DFT results

| Crystal | Space group | Case | Method | Result |
|---|---|---|---|---|
| ZrSi3CGe3 | Pmm2 | - | HSEsol | calculated band gap 0.00 eV |
| SrTaP2O8 | C2/m | -1% biaxial strain in the (001) plane | DFT (PBEsol) | lattice constant a 8.158 Å; lattice constant b 5.269 Å; lattice constant c 7.489 Å; density 4.738 g/cm³; mean distance to the nearest neighbour 1.659 Å; shortest distance from P to its first shell of neighbours 1.509 Å |
| CaBeSi | F-43m, no. 216 | - | DFT (PBEsol) | hole mass (harmonic mean over directions) 0.515 m_e |
| Ag2ZnSiSSe3 | Cm, no. 8 | - | r2SCAN+D3(BJ) | calculated band gap 1.02 eV |